DFT results

| Crystal | Symmetry | System | Functional | Substitutional energy [eV] |
|---|---|---|---|---|
| CuInTe2 | I-42d | Ti substituting for In, 1 in 10 | hybrid DFT (HSE06) | -0.3 |
| Ba1 Cu3 O4 | Cmmm, No. 65 | Ge substituting for Cu (GeCu) (site 2 of 2), on 1 of 12 sublattice sites | MACE-MPA-0 (machine-learned potential) | -1.0 |